DFT results

Calculations on N incorporated on the As sublattice in skutterudite CoAs3 (space group No. 204) (optimal growth conditions for forming the defect) with r2SCAN with HSE06 band edges yield an energy of defect formation with the Fermi level at the gap centre of 3.74 eV.
Calculations on O on Te's site in pyrite-type MgTe2 (space group Pa-3) (in the growth that favours it most) with r2SCAN+rVV10 with HSE06 band edges yield an energy of defect formation with the Fermi level at the gap centre of 2.65 eV.
Calculations on F incorporated on the Te sublattice in Cu2InGaTe2Se2 (space group No. 5) (optimal growth conditions for forming the defect) with r2SCAN+rVV10 with HSE06 band edges yield an energy of defect formation with the Fermi level at the gap centre of 1.45 eV.
Calculations on O incorporated on the P sublattice in 2H-GaP (optimal growth conditions for forming the defect) with r2SCAN with HSE06 band edges yield an energy of defect formation with the Fermi level at the gap centre of 2.25 eV.
Calculations on Tb incorporated on the In sublattice in Sc2In4O9 (space group No. 165) (4d position, fractional coordinates 1/3, 2/3, 0.31, growth conditions that best promote this defect) with r2SCAN with HSE06 band edges yield an energy of defect formation with the Fermi level at the gap centre of 0.18 eV.
Calculations on interstitial H in InAsS4 (space group No. 82) (optimal growth conditions for forming the defect) with r2SCAN+rVV10 with HSE06 band edges (remark: further charges may be stable) yield an energy of defect formation with the Fermi level at the gap centre of 0.96 eV.
Calculations on Er incorporated on the Tb sublattice in xenotime TbPO4 (optimal growth conditions for forming the defect) with r2SCAN with HSE06 band edges (remark: further charges may be stable) yield an energy of defect formation with the Fermi level at the gap centre of 0.08 eV.
With r2SCAN+rVV10 with HSE06 band edges, we obtain for Sb incorporated on the Te sublattice in LaGaTe2 (space group No. 11) (Wyckoff 2e, fractional coordinates (0.72, 0.25, 0.93), defect formation energy minimized over allowed chemical potentials) (remark: further charges may be stable) an energy of defect formation with the Fermi level at the gap centre of 0.54 eV.
With r2SCAN with HSE06 band edges, we obtain for Li on Mg's site in Ba2MgSi2O7 (space group P-421m) (in the growth that favours it most) (remark: further charges may be stable) an energy of defect formation with the Fermi level at the gap centre of 0.20 eV.
Calculations on F on Se's site in BaCuScTe2Se (space group Cmcm) (in the growth that favours it most) with r2SCAN+rVV10 with HSE06 band edges (remark: further charges may be stable) yield an energy of defect formation with the Fermi level at the gap centre of 1.72 eV.
Calculations on Co on Zn's site in ZnSeO3 (space group Pnma) (in the growth that favours it most) with r2SCAN with HSE06 band edges yield an energy of defect formation with the Fermi level at the gap centre of 0.46 eV.
With r2SCAN+rVV10 with HSE06 band edges, we obtain for F incorporated on the Se sublattice in wurtzite-stannite Ag2HgSnSe4 (Wyckoff position 4b at (0.26, 0.16, 0.37), most favourable chemical potential limit for the defect) an energy of defect formation with the Fermi level at the gap centre of 0.92 eV.
Calculations on a Sc self-interstitial in Sc2TeS2 (space group No. 71) (optimal growth conditions for forming the defect) with r2SCAN+rVV10 with HSE06 band edges (remark: further charges may be stable) yield an energy of defect formation with the Fermi level at the gap centre of 0.17 eV.
Calculations on Si incorporated on the Ga sublattice in ordered Ga0.5Al0.5N (space group No. 156) (optimal growth conditions for forming the defect) with r2SCAN with HSE06 band edges yield an energy of defect formation with the Fermi level at the gap centre of -0.44 eV.
With r2SCAN with HSE06 band edges, we obtain for Sb on Si's site in orthorhombic BaSi2 (space group Pnma) (site 4c at 0.41 0.25 0.59, in the growth that favours it most) an energy of defect formation with the Fermi level at the gap centre of 0.98 eV.
Calculations on a Zn vacancy in Li3Zn2SbO6 (space group No. 12) (optimal growth conditions for forming the defect) with r2SCAN with HSE06 band edges (remark: further charges may be stable) yield an energy of defect formation with the Fermi level at the gap centre of 1.11 eV.